{"formula": "SrMg2P2O8", "sg": "P-3", "case": "(10-11) surface, 11.8 Å film", "xc": "SevenNet-0 (machine-learned potential)", "surface energy per unit area [J m-2]": 0.5}
{"formula": "AuZr₈(101)", "sg": "I4/mmm", "case": "11.6 Å film", "xc": "rev-vdW-DF2", "electronic density of states near the Fermi level (within about 0.2 eV) [states/eV per atom]": 1.401}
{"formula": "Al₈HfSc₃", "sg": "P3m1", "case": "neutral V_Sc defect (next to 12 Al, 1 Hf and 3 Sc), 36-atom cell, from the pure elements", "xc": "optPBE-vdW", "remark": "doubtful: it includes the strain energy of another functional's geometry", "formation energy [eV]": 2.5}
{"formula": "Zr6N5", "sg": "C2/m", "case": "(110) surface, 13.9 Å film", "xc": "HISS", "electronic density of states near the Fermi level (within about 0.2 eV) [states/eV per atom]": 0.344}
{"formula": "FeS₆Ta₃", "sg": "P6₃22", "case": "Mn_Fe defect, 1 in 4", "xc": "optPBE-vdW", "electronic density of states near the Fermi level (within about 0.4 eV) [states/eV per atom]": 0.325, "spin polarization near the Fermi level [%]": 12.06, "total magnetization of the cell [μ_B]": 6.428, "maximum site-projected spin moment [μ_B]": 3.850}
{"formula": "Au₅Sn", "sg": "R32", "case": "Re_Au defect (next to 10 Au and 2 Sn), 1 in 20", "xc": "DFT (PBEsol)", "electronic density of states near the Fermi level (within about 0.4 eV) [states/eV per atom]": 0.400}
{"formula": "HfZr2SeSTe4", "sg": "Cm", "xc": "LAK", "remark": "doubtful: it includes the strain energy of another functional's geometry", "alloy formation enthalpy from the Cm parent compounds HfZr₂Se₂Te₄ and HfZr₂S₂Te₄ [meV atom⁻¹]": 0.998}
{"formula": "AsBa₂GeN(010)", "sg": "P2₁/m", "case": "8.4 Å film", "xc": "optPBE-vdW", "conduction band minimum below the vacuum level [eV]": 2.7}
{"formula": "AsO₃Sb", "sg": "P2₁/c", "case": "ultrathin sheet, 3 layers", "xc": "HISS", "conduction band minimum below the vacuum level [eV]": 1.6}
{"formula": "Ti2W", "sg": "P21/m", "case": "(010) surface, 8.9 Å film", "xc": "r2SCAN+SOC", "remark": "doubtful: it includes the strain energy of another functional's geometry", "surface energy per unit area [J m-2]": 2.2}
{"formula": "Na₃NbSe₄(001)", "sg": "I4̄3m", "case": "7.4 Å film", "xc": "AM05", "remark": "doubtful: it includes the strain energy of another functional's geometry", "surface energy per unit area [J m-2]": 0.2}
{"formula": "In₂SSc₂(112̄0)", "sg": "R3̄m", "case": "5.2 Å film", "xc": "r2SCAN meta-GGA", "surface energy per unit area [J m-2]": 0.9}
{"formula": "Zr2TaMoC4", "sg": "R3m", "xc": "DFT (PBEsol)", "cell volume per atom [A^3/atom]": 12}
{"formula": "L12 Co₃Nb", "xc": "HSE06 hybrid DFT", "cell volume per atom [A^3/atom]": 11}
{"formula": "BPt", "case": "(100)-cut slab, about 8 Å thick, with Ni for the outermost Pt", "xc": "HSE06 hybrid DFT", "remark": "doubtful", "electronic density of states near the Fermi level (within about 0.2 eV) [states/eV per atom]": 0.228}
{"formula": "La2Al2Ge", "sg": "Cmcm", "xc": "SOGGA", "electronic density of states near the Fermi level (within about 0.4 eV) [states/eV per atom]": 0.671}